{"formula": "Ca2GeMnO6", "sg": "P2_1/c", "case": "absolute temperature 300 K", "xc": "r²SCAN+U", "phonon frequency at which cumulative κ_lat reaches 50% of the total [1/cm]": 91, "phonon frequency at which cumulative κ_lat reaches 90% of the total [1/cm]": 249}
{"formula": "Ca4P2Te", "sg": "I-42d", "case": "at 300 K", "xc": "r²SCAN+rVV10", "phonon frequency at which cumulative κ_lat reaches 50% of the total [1/cm]": 52, "phonon frequency at which cumulative κ_lat reaches 90% of the total [1/cm]": 185}